{"formula": "Sr-Ir-Zn compound Sr2IrZn6", "sg": "#164", "xc": "DFT (r2SCAN)", "shortest Ir–Zn distance [Å]": 2.61, "shortest Sr–Zn distance [Å]": 3.12}
{"formula": "strontium platinum tin arsenide Sr2Pt4Sn3As", "sg": "#115", "case": "119Sn Mössbauer effect", "xc": "DFT (r2SCAN)", "average Mössbauer isomer shift (IS) referenced to CaSnO3 or SnO2 [mm/s]": 1.74}